DFT results

We ran r2SCAN+D3(BJ) on C16H15 (space group P-1) (at 1 GPa) and found that its longest C bond length in the first coordination shell is 1.497 angstrom and its relative change in volume ΔV/V_0 is -6.745 %.

When Ag3Cu3Pt (space group Cmcm) is calculated with optPBE-vdW, the average volume per atom is 15 Å³ per atom.

We ran vdW-DF3-opt1 on Sr2MgAl3 (space group Cm) and found that its ΔE_f is -0.3 eV atom⁻¹.

We ran MS0 on FeGe₂ (iron digermanide) (space group P4/mmm) (spins alternating (110) planes) and found that its magnetic moment per atom is 0.0 μ_B/atom.

When the Zr-Os-Co compound Zr₂OsCo (space group R3̄m) is calculated with PBEsol (remark: not the ground state), the length of lattice vector a is 4.537 angstrom, the lattice parameter c is 11.10 angstrom, the mass density is 10.87 g/cm^3, the average nearest-neighbor distance is 2.772 angstrom, the smallest first-neighbour distance of osmium is 2.777 angstrom and the longest Os bond length in the first coordination shell is 2.778 angstrom.

When Ba₂PbTiO₆ (barium lead titanium oxide) (space group Fm3̄m) is calculated with PBEsol, the length of lattice vector a is 8.236 angstrom, the mass density is 7.441 g/cm^3, the average nearest-neighbor distance is 2.170 angstrom, the smallest first-neighbour distance of oxygen is 1.959 angstrom and the longest O bond length in the first coordination shell is 2.158 angstrom.

We ran r2SCAN on the Hf-Nb-Mo compound Hf₄Nb₄Mo (space group I4/mmm) (+2.4% uniaxial strain along [100], other dimensions held) and found that its density of electronic states g(E) within roughly 0.2 eV on either side of the Fermi level is 1.401 states/eV per atom and its uniaxial stress (tension positive) is 4.738 GPa.

We ran HSE06 on Cu₄BeZnGe₂Se₆Te₂ (space group Pm) (+1.6% biaxial strain in the (001) plane) and found that its computed VBM–CBM gap is 0.4 eV.